DFT results

- 4H-SiC (P63mc), vanadium (V, which isn't a vacancy) on Si's site next to interstitial H, 4H polytype, charge -1, spin 1/2, on the hexagonal site of Si, about Cs symmetry, nucleus: C with 3 Si at 1.85 Å and 1 V at 2.07 Å, 2.07 Å from the atom with the most spin: HSE (remark: a mean over unlike nuclei or directions) smallest-magnitude principal component of the carbon-13 HFC tensor -11.4 MHz, intermediate-magnitude principal value of the ¹³C hyperfine tensor -11.7 MHz, principal ¹³C hyperfine coupling constant of largest magnitude -15.6 MHz, core spin-polarisation contribution to the ¹³C Fermi contact term 1.11 MHz
- cubic diamond (carbon), vacancy–magnesium complex (Va_C–Mg_C), charge -3, spin 1/2, about Ci symmetry, nucleus: C with 4 C at 1.53 to 1.55 Å, 2.43 Å from the atom with the most spin, mean of 2 alike: HSE smallest-magnitude principal component of the carbon-13 HFC tensor 9.30 MHz, intermediate-magnitude principal value of the ¹³C hyperfine tensor 9.35 MHz, principal ¹³C hyperfine coupling constant of largest magnitude 14.5 MHz, core spin-polarisation contribution to the ¹³C Fermi contact term -1.58 MHz